Simulation summary

compound & system & method & remark & Bader atomic charge Q of the attacked germanium centre [e] & leaving O Bader charge [e] & q$_{Bader}$(O of the molecule) [e] & atoms-in-molecules (AIM) net charge of the transferred hydrogen [e] \\
\hline
amorphous GeO2 & reaction Ge-O + CH3OH → Ge-OCH3 + H-O of one molecule with one Ge-O bond, at one 1.77 Å bond picked for a low product, with the attacked Ge bonded to 4 O, and the leaving O to 2 Ge at an angle of 111° to the bond, with the molecule beside it, before it reacts & r2SCAN+rVV10 & a learned potential made the glass; other bonds change too & 2.55 & -1.20 & -1.22 & 0.67 \\